Computed values

amorphous hydrogenated silicon with 10 at.% hydrogen content (simulated as H$_{12}$Si$_{108}$), reaction Si-H + HCl → Si-Cl + H2 of one molecule with one Si-H bond, cleaving one typical 1.5 Å bond, attacked Si center with r_Si–H = 1.50 Å and r_Si–Si = 2.33/2.35/2.48 Å, leaving H coordinated by 1 Si by rev-vdW-DF2 on r2SCAN+rVV10 geometries (remark: barely checked against measurements; a learned potential made the glass; probably about 0.2 eV too low, to judge by coupled cluster on molecules) -> reaction barrier measured from the molecule's most stable state beside the bond 0.14 eV
monoclinic hafnium oxide (P2$_{1}$/c, No. 14), C$_\text{O}$-Si$_\text{Hf}$, O site with Hf coordination number 4 and average bond distance 2.20 Å, supercell moment 1 μB for charge +1, 0 μB for charge 0 by HSE06 + one-dimensional multiphonon theory (remark: it has rearranged away from the named sites; one charge is never the lowest (negative U); other routes probably dominate; such values missed their lab check badly, and real capture can be far faster) -> direct nonradiative multiphonon electron capture cross section at T = 300 K, initial charge state +1 5.3e-18 cm², direct nonradiative multiphonon electron capture cross section at T = 150 K, initial charge state +1 3e-18 cm², direct nonradiative multiphonon electron capture cross section at T = 450 K, initial charge state +1 1.1e-17 cm², direct multiphonon electron capture coefficient at 300 K for the defect in charge state +1 4.9e-11 cm³/s, activation energy of the electron capture cross-section near 300 K, charge state +1 0.04 eV
an N vacancy near the interface of Si3N4 on GaN(1-100), 5.2 Å into the amorphous Si3N4 from interface 2, at a site bonded to 3 Si by HISS (remark: one site in one model; shallow levels aren't counted; its rebonding leaves an atom further out short of a bond) -> lowest-energy charge state with the Fermi level at the GaN valence band edge 3 e, lowest-energy charge state with the Fermi level at the GaN CBM 0.00 e
aqueous cleavage of the Si-Si bond of SiH(OSiH3)(SiH3)-SiH3 (a cluster model of silicon's native oxide) by HF with H3O⁺, direct mechanism with no adduct intermediate, 3 additional explicit waters, preformed etchant complex at 1 mol/L by LC-ωPBE-D3(BJ)/SMD//B3LYP-D4 (remark: this method missed its lab check; the change with temperature is unreliable) -> log10 of the pseudo-first-order Eyring rate constant per bond in s⁻¹ at 80 °C and 1 mol/L preassociated etchant -9.6